First-principles data

hafnium germanate (HfGeO₄) [#13] by r2SCAN -> density 8.46 g/cm³, cohesive energy 6.37 eV/atom